substitutional Mo on Ni sites at the Σ3 (112)[1-10] STGB in CsCl-structured NiAl, 1.24 solutes per nm² of boundary / PBEsol (remark: not checked against measurements) / segregation energy at the most favourable site relative to the corresponding bulk NiAl site, negative if bound: -0.45 eV